vdW-DF-C09 predicts that Tl2TaCl6 (P-3m1) has a formation energy per atom of -1.41 eV per atom. r²SCAN+SOC predicts that Ta5Nb4Ru (P4/mmm) (remark: doubtful: it includes the strain energy of another functional's geometry) has a formation energy per atom of -0.12 eV per atom. DFT (PBEsol) predicts that In2GaAsSb2 (I-4m2) has a formation energy per atom of -0.11 eV per atom. SevenNet-l3i5 (machine-learned potential) gives K2NaNbO4 (I-4) a formation energy per atom of -2.17 eV per atom. DFT (PBEsol) gives K4Ag2SbBi (Amm2) a formation energy per atom of -0.34 eV per atom. WC gives Ca2CdPAs (Cmc21) (remark: doubtful: it includes the strain energy of another functional's geometry) a formation energy per atom of -0.96 eV per atom. DFT-LDA predicts that Ca2Pd6Sb (C2/m) (remark: doubtful: it includes the strain energy of another functional's geometry) has a formation energy per atom of -0.59 eV per atom. DFT-LDA gives BaNi3 (R-3m) (remark: doubtful: it includes the strain energy of another functional's geometry) a formation energy per atom of -0.01 eV per atom. r²SCAN+rVV10 predicts that Ta2Ru3Al (P4/mmm) has a formation energy per atom of -0.60 eV per atom. HSE06 hybrid DFT predicts that Hf2Ir2CoNiAl2 (P-4m2) has a formation energy per atom of -0.95 eV per atom. DFT-LDA gives MgZn4S3Te2 (R3m) (remark: doubtful: it includes the strain energy of another functional's geometry) a formation energy per atom of -0.59 eV per atom. r²SCAN+rVV10 gives Ni3CuAl2 (P4/mmm) (remark: doubtful: it includes the strain energy of another functional's geometry) a formation energy per atom of -0.47 eV per atom. DFT-LDA predicts that indium sesquioxide (C2/m) (remark: doubtful: it includes the strain energy of another functional's geometry) has a formation energy per atom of -1.86 eV per atom. In the lab, In2O3 (Ia-3) shows a formation enthalpy of -925.27 kJ/mol (298 K). r²SCAN+D3(BJ) gives GeSiCSn (Pmm2) a formation energy per atom of 0.45 eV per atom. r2SCAN meta-GGA predicts that Sc4As2PS (Imma) has a formation energy per atom of -1.80 eV per atom. r2SCAN meta-GGA predicts that Y3Cu4SiGe3 (Imm2) has a formation energy per atom of -0.70 eV per atom. HSE06 hybrid DFT predicts that HfSi2C3 (P3m1) has a formation energy per atom of -0.16 eV per atom. r2SCAN meta-GGA gives Mg6PtAg2 (P-3m1) a formation energy per atom of -0.30 eV per atom. DFT (PBEsol) gives NbVRu2 (P4/mmm) a formation energy per atom of -0.24 eV per atom. HSE06 hybrid DFT predicts that Co2Pt2NiAl (C2/m) (remark: doubtful: it includes the strain energy of another functional's geometry) has a formation energy per atom of -0.54 eV per atom. r2SCAN meta-GGA predicts that Co4Pt (I4/m) (remark: doubtful: it includes the strain energy of another functional's geometry) has a formation energy per atom of -0.05 eV per atom. PBEsol+D3(BJ) gives Bi2S2Te (R-3m) (remark: doubtful: it includes the strain energy of another functional's geometry) a formation energy per atom of -0.35 eV per atom. HSE06 hybrid DFT gives MgNiSi (P4/nmm) (remark: doubtful: it includes the strain energy of another functional's geometry) a formation energy per atom of -0.38 eV per atom. MACE-MPA-0 (machine-learned potential) predicts that W5Ta2Mo2 (Immm) has a formation energy per atom of -0.11 eV per atom. WC gives In3Al2AsSb4 (I-4m2) (remark: doubtful: it includes the strain energy of another functional's geometry) a formation energy per atom of -0.12 eV per atom. DFT-LDA predicts that Sr2Ag2ZrS5 (C2/m) (remark: doubtful: it includes the strain energy of another functional's geometry) has a formation energy per atom of -1.45 eV per atom. rVV10 gives ZrTiVSe6 (Cm) a formation energy per atom of -0.96 eV per atom. r2SCAN meta-GGA gives RuNi3Ge2 (Pmc21) a formation energy per atom of -0.26 eV per atom. DFT (PBEsol) predicts that InGaAl4Sb2As4 (Cm) has a formation energy per atom of -0.25 eV per atom. r²SCAN+rVV10 predicts that a 2D slab of Zr3TaSe8 (R-3m) (1-layer slab) has a formation energy per atom of -1.31 eV per atom. PET-OMat-S (machine-learned potential) predicts that BaSrCdPBi (Cmc21) has a formation energy per atom of -0.82 eV per atom. PET-OMat-S (machine-learned potential) predicts that Mo3RuN4 (P-6m2) has a formation energy per atom of -0.25 eV per atom.